Calculated properties

At the GW (G₀W₀@r2SCAN) level, NaMgAs (sodium magnesium arsenide) (P4/nmm, #129) (start: r²SCAN) shows a calculated band gap of 2.33 eV.
According to HSE06+D3, Sm2O2Te (I4/mmm, #139) (remark: 4f levels left out) has a calculated band gap of 2.15 eV.
According to HSE06 hybrid DFT, NdLuO3 (neodymium lutetium oxide) (Pnma, #62) (remark: 4f levels left out) has a calculated band gap of 6.16 eV.
According to HSE06 with spin-orbit coupling, BaGa2As2 (P21/c) has a calculated band gap of 1.67 eV.